| compound | space group | case | experiment | functional | remark | result |
|---|---|---|---|---|---|---|
| BaSrPt | #107 | - | - | DFT-r2SCAN | - | DOS within ~0.2 eV of E<sub>F</sub> 0.580 states/eV per atom; free-carrier plasma energy in the c direction 2.480 eV; (ρλ)_c 40.34 10⁻¹⁶ Ω m² |
| Ba<sub>4</sub>Pt | #10 | - | - | DFT-PBEsol | - | DOS within ~0.2 eV of E<sub>F</sub> 0.789 states/eV per atom; Voigt–Reuss–Hill shear modulus 6.01 GPa; isotropic Young's modulus in the Voigt–Reuss–Hill (VRH) scheme 15.41 GPa; Poisson's ratio from the Hill-averaged bulk and shear moduli 0.282; v<sub>L</sub> (polycrystal) 2.012 km/s; polycrystalline shear wave velocity 1.108 km/s |
| SnAs | #194 | - | - | PET-OMAD-S (machine-learned potential) | - | average volume per atom 28 Å³/atom |
| h-BN | - | under +1.5% shear between [11-20] and [1-100] | unstrained BN (hexagonal, P63/mmc): band gap = 5.8 eV (direct) | GLLB-SC | - | calculated bandgap 7.1 eV |
| LuInGa<sub>2</sub>N<sub>4</sub> | #156 | - | - | DFT-PBEsol | - | frequency of the lowest Γ-point optical mode (negative values denote imaginary frequencies) 50.53 cm-1 |
| Ba<sub>2</sub>CoGa | #160 | uniaxial [11-20] strain of +1% | - | rev-vdW-DF2 | doubtful | avg. Fermi velocity v<sub>F</sub> 2.113 10⁵ m/s |
| NbIrCo | #194 | uniaxial [11-20] strain of +1.2% | - | PET-OMat-S (machine-learned potential) | - | E<sub>strained</sub> − E<sub>unstrained</sub> 1.992 meV per atom; σ (uniaxial, tension positive) 3.747 GPa |
| Rb3AgTe | P63/m | - | - | HSE12s | without LO-TO splitting | ω<sub>max</sub>(Γ) 184 cm-1 |
| Ag<sub>4</sub>C<sub>2</sub>S<sub>5</sub>O | #1 | - | - | DFT-PBEsol | - | Debye temperature (elastic) 175.8 K |
| HfAgNiAl | #186 | keeping the HfPdNiAl lattice | - | DFT-r2SCAN | - | DOS within ~0.2 eV of E<sub>F</sub> 0.560 states/eV per atom |
| V<sub>2</sub>NbMo | #123 | - | - | MACE-MPA-0 (machine-learned potential) | - | C11 309.7 GPa; C12 128.1 GPa; C13 123.9 GPa; C33 293.3 GPa; C44 -0.76 GPa |
| La3BiS3 | C2/m | - | - | DFT-PBEsol | - | average volume per atom 33 Å³/atom |